Computed values

r2SCAN predicts that an O atom (bonded to 2 Ga and 1 Zn; 3.74 Å from the defect) at interstitial H (charge +1; as a hydroxyl; nearest metals Ga at 2.3 Å, Zn at 2.6 Å, Zn at 2.9 Å, Zn at 3.6 Å and Zn at 3.6 Å) in underdense amorphous InGaZnO4 of density 5.53 g/cm³ (remark: such values missed their lab check; a learned potential made the glass; includes a lasting rearrangement of the glass) has a C_Q (e²qQ/h) of ¹⁷O of 5.82 MHz and a quadrupole asymmetry parameter η of 0.63.
HSE06 on r2SCAN geometries gives an O atom (bonded to 1 Ga and 3 Zn; 3.00 Å from the defect) at interstitial H (charge -1; as H on metal; nearest metals Zn at 1.6 Å, Zn at 1.7 Å, Zn at 2.7 Å, Zn at 3.0 Å and Zn at 3.0 Å) in amorphous phase of In-Ga-Zn-O with 1:3:6 cation stoichiometry (remark: such values missed their lab check; a learned potential made the glass; usually not the lowest form at this charge; the sign means little, as η is near 1) a C_Q (e²qQ/h) of ¹⁷O of 1.72 MHz.
HSE06 on r2SCAN geometries predicts that an O atom (bonded to 2 Ga and 2 Zn; 3.73 Å from the defect) at interstitial H (charge -1; as a hydroxyl; nearest metals Zn at 2.5 Å, Zn at 2.6 Å, Ga at 2.9 Å, In at 3.4 Å and Ga at 3.5 Å) in amorphous phase of In-Ga-Zn-O with 1:1:2 cation stoichiometry (remark: such values missed their lab check; a learned potential made the glass; metals trap two of the electrons, and in HSE06 such forms are almost never as stable as charge +1) has a C_Q (e²qQ/h) of ¹⁷O of -2.01 MHz.
r2SCAN with semicore states predicts that an O atom (bonded to 3 Ga at 1.85 to 1.87 Å) in amorphous In-Ga oxide (In:Ga = 1:5) (defect-free, quenched sample 2) (remark: such values missed their lab check; a learned potential made the glass) has a C_Q (e²qQ/h) of ¹⁷O of 4.98 MHz.
r2SCAN predicts that an O atom (neighbours Zn at 1.95 Å (which has 4 O), Zn at 1.98 Å (4 O), Zn at 2.09 Å (3 O), Zn at 2.09 Å (5 O); 2.67 Å from the defect) at interstitial H (charge -1; as H on metal; nearest metals Zn at 1.7 Å, Zn at 1.8 Å, Zn at 1.9 Å, Ga at 3.1 Å and Ga at 3.5 Å) in amorphous Ga-Zn oxide (Ga:Zn = 2:1) (remark: such values missed their lab check; a learned potential made the glass; usually not the lowest form at this charge; includes a lasting rearrangement of the glass) has a C_Q (e²qQ/h) of ¹⁷O of 3.02 MHz and a quadrupole asymmetry parameter η of 0.54.
HSE06 on r2SCAN geometries gives an O atom (bonded to 2 In and 2 Zn; 3.94 Å from the defect) at interstitial H (charge -1; as H on metal; nearest metals In at 1.8 Å, Zn at 2.3 Å, Zn at 2.6 Å, Zn at 2.7 Å and In at 3.2 Å) in amorphous indium zinc oxide with an atomic In:Zn ratio of 1:1 (remark: such values missed their lab check; a learned potential made the glass; usually not the lowest form at this charge) a C_Q (e²qQ/h) of ¹⁷O of -1.34 MHz.
r2SCAN predicts that an O atom (bonded to 3 Ga; 2.66 Å from the defect) at an O vacancy holding two H (charge 0; as two H on metals; the missing O was bonded to 3 Ga; nearest metals Ga at 1.7 Å, Ga at 1.9 Å, Ga at 2.1 Å, Ga at 2.9 Å and Ga at 3.2 Å) in a-Ga2O3 (remark: such values missed their lab check; a learned potential made the glass) has a C_Q (e²qQ/h) of ¹⁷O of 3.90 MHz and a quadrupole asymmetry parameter η of 0.43.
LAK on r2SCAN geometries predicts that an O atom (bonded to 2 Ga and 1 Zn at 1.88 to 2.06 Å) in amorphous phase of In-Ga-Zn-O with 4:2:3 cation stoichiometry (defect-free, quenched sample 6) (remark: such values missed their lab check; a learned potential made the glass) has a C_Q (e²qQ/h) of ¹⁷O of 3.15 MHz.
r2SCAN predicts that an O atom (bonded to 4 Zn; 3.13 Å from the defect) at an O vacancy (charge +2; the missing O was bonded to 1 In, 1 Ga and 2 Zn; nearest metals Ga at 2.0 Å, Zn at 2.1 Å, Zn at 2.6 Å, In at 2.7 Å and Zn at 3.2 Å) in amorphous In-Ga-Zn oxide (In:Ga:Zn = 1:1:4) (remark: such values missed their lab check; a learned potential made the glass; includes a lasting rearrangement of the glass) has a C_Q (e²qQ/h) of ¹⁷O of -2.40 MHz and a quadrupole asymmetry parameter η of 0.75.
HSE06 on r2SCAN geometries predicts that an O atom (bonded to 2 In and 1 Zn; 3.79 Å from the defect) at an O vacancy (charge +2; the missing O was bonded to 2 In and 1 Zn; nearest metals In at 2.6 Å, In at 2.6 Å, Zn at 2.9 Å, Ga at 3.1 Å and In at 3.5 Å) in amorphous phase of In-Ga-Zn-O with 3:1:1 cation stoichiometry (remark: such values missed their lab check; a learned potential made the glass; includes a lasting rearrangement of the glass) has a C_Q (e²qQ/h) of ¹⁷O of 4.85 MHz.
r2SCAN with semicore states gives an O atom (bonded to 1 In and 2 Ga at 1.83 to 2.05 Å) in amorphous In-Ga oxide (In:Ga = 1:1) (defect-free, quenched sample 4) (remark: such values missed their lab check; a learned potential made the glass) a C_Q (e²qQ/h) of ¹⁷O of 5.87 MHz.
r2SCAN predicts that an O atom (bonded to 2 In and 2 Zn; 3.79 Å from the defect) at interstitial H (charge -1; as H on metal; nearest metals In at 1.8 Å, Zn at 1.9 Å, Zn at 1.9 Å, Zn at 2.3 Å and Ga at 3.2 Å) in amorphous phase of In-Ga-Zn-O with 2:1:1 cation stoichiometry (remark: such values missed their lab check; a learned potential made the glass; usually not the lowest form at this charge) has a C_Q (e²qQ/h) of ¹⁷O of 1.69 MHz and a quadrupole asymmetry parameter η of 0.20.
r2SCAN predicts that an O atom (bonded to 2 In and 1 Ga at 1.85 to 2.14 Å) in amorphous phase of In-Ga-Zn-O with 1:4:1 cation stoichiometry (defect-free, quenched sample 2) (remark: such values missed their lab check; a learned potential made the glass) has a C_Q (e²qQ/h) of ¹⁷O of 5.24 MHz and a quadrupole asymmetry parameter η of 0.41.
HSE06 on r2SCAN geometries predicts that an O atom (neighbours Ga at 1.80 Å (which has 4 O), Ga at 1.88 Å (4 O), In at 2.13 Å (5 O); 1.42 Å from the defect) at an O vacancy (charge +2; the missing O was bonded to 1 In and 2 Ga; nearest metals Ga at 1.7 Å, Ga at 1.9 Å, In at 2.2 Å, In at 3.2 Å and Ga at 3.5 Å) in amorphous indium gallium oxide with an atomic In:Ga ratio of 1:2 (remark: such values missed their lab check; a learned potential made the glass) has a C_Q (e²qQ/h) of ¹⁷O of 5.96 MHz and a quadrupole asymmetry parameter η of 0.20.
HSE06 on r2SCAN geometries gives an O atom (bonded to 2 In, 1 Ga and 1 Zn; to 1 In, 1 Ga and 1 Zn without the defect; 3.89 Å from the defect) at interstitial H (charge -1; as H on metal; nearest metals Zn at 1.7 Å, In at 1.8 Å, Ga at 2.8 Å, In at 3.2 Å and Zn at 3.2 Å) in amorphous phase of In-Ga-Zn-O with 1:3:2 cation stoichiometry (remark: such values missed their lab check; a learned potential made the glass; the structure isn't a minimum in HSE06; usually not the lowest form at this charge) a C_Q (e²qQ/h) of ¹⁷O of 3.45 MHz.
LAK on r2SCAN geometries gives an O atom (bonded to 1 Ga and 3 Zn; to 1 Ga and 2 Zn without the defect; 2.78 Å from the defect) at interstitial H (charge +1; as a hydroxyl; nearest metals Zn at 2.4 Å, Zn at 2.4 Å, Zn at 2.5 Å, Ga at 2.6 Å and Ga at 2.7 Å) in amorphous gallium zinc oxide with an atomic Ga:Zn ratio of 1:1 (remark: such values missed their lab check; a learned potential made the glass; includes a lasting rearrangement of the glass; the sign means little, as η is near 1) a C_Q (e²qQ/h) of ¹⁷O of -3.40 MHz.
LAK on r2SCAN geometries predicts that an O atom (bonded to 4 In; 3.97 Å from the defect) at interstitial H (charge -1; as a hydroxyl; nearest metals In at 2.7 Å, In at 2.8 Å, In at 2.9 Å, In at 3.0 Å and In at 3.1 Å) in a-In2O3 (remark: such values missed their lab check; a learned potential made the glass; it may ionize in a larger cell; metals trap two of the electrons, and in HSE06 such forms are almost never as stable as charge +1) has a C_Q (e²qQ/h) of ¹⁷O of 2.90 MHz.
r2SCAN predicts that an O atom (bonded to 2 In and 2 Zn at 2.01 to 2.19 Å) in amorphous indium zinc oxide with an atomic In:Zn ratio of 2:1 (defect-free, quenched sample 1) (remark: such values missed their lab check; a learned potential made the glass) has a C_Q (e²qQ/h) of ¹⁷O of 4.16 MHz and a quadrupole asymmetry parameter η of 0.75.
HSE06 on r2SCAN geometries gives an O atom (bonded to 2 In and 1 Ga; 2.77 Å from the defect) at interstitial H (charge -1; as H on metal; nearest metals Zn at 1.8 Å, In at 1.9 Å, Ga at 2.9 Å, Zn at 3.1 Å and In at 3.1 Å) in amorphous phase of In-Ga-Zn-O with 3:2:1 cation stoichiometry (remark: such values missed their lab check; a learned potential made the glass; usually not the lowest form at this charge) a C_Q (e²qQ/h) of ¹⁷O of 5.25 MHz.
HSE06 on r2SCAN geometries predicts that an O atom (bonded to 4 Zn at 1.98 to 2.20 Å) in amorphous indium zinc oxide with an atomic In:Zn ratio of 1:3 (defect-free, quenched sample 1) (remark: such values missed their lab check; a learned potential made the glass) has a C_Q (e²qQ/h) of ¹⁷O of -2.31 MHz.
HSE06 on r2SCAN geometries gives an O atom (bonded to 3 Zn; 2.10 Å from the defect) at interstitial H (charge -1; as a hydroxyl; nearest metals Zn at 2.5 Å, Zn at 2.6 Å, Zn at 2.7 Å, Zn at 3.0 Å and Zn at 3.0 Å) in amorphous gallium zinc oxide with an atomic Ga:Zn ratio of 1:5 (remark: such values missed their lab check; a learned potential made the glass; it may ionize in a larger cell; metals trap two of the electrons, and in HSE06 such forms are almost never as stable as charge +1) a C_Q (e²qQ/h) of ¹⁷O of 2.17 MHz.
r2SCAN gives an O atom (bonded to 3 In and 1 Ga at 1.90 to 2.30 Å) in amorphous phase of In-Ga-Zn-O with 2:3:1 cation stoichiometry (defect-free, quenched sample 2) (remark: such values missed their lab check; a learned potential made the glass) a C_Q (e²qQ/h) of ¹⁷O of -2.31 MHz and a quadrupole asymmetry parameter η of 0.46.
LAK on r2SCAN geometries gives an O atom (bonded to 3 In and 1 Zn; 3.58 Å from the defect) at interstitial H (charge -1; as a hydroxyl; nearest metals In at 2.6 Å, In at 2.7 Å, In at 2.7 Å, In at 2.8 Å and In at 2.9 Å) in amorphous phase of In-Ga-Zn-O with 10:1:1 cation stoichiometry (remark: such values missed their lab check; a learned potential made the glass; it may ionize in a larger cell; metals trap two of the electrons, and in HSE06 such forms are almost never as stable as charge +1) a C_Q (e²qQ/h) of ¹⁷O of -2.72 MHz.
HSE06 on r2SCAN geometries gives an O atom (bonded to 3 In and 1 Zn; 3.50 Å from the defect) at interstitial H (charge -1; as H on metal; nearest metals Zn at 1.7 Å, In at 2.0 Å, Ga at 2.9 Å, Zn at 2.9 Å and Zn at 3.2 Å) in amorphous phase of In-Ga-Zn-O with 3:1:2 cation stoichiometry (remark: such values missed their lab check; a learned potential made the glass; usually not the lowest form at this charge; the sign means little, as η is near 1) a C_Q (e²qQ/h) of ¹⁷O of 1.85 MHz.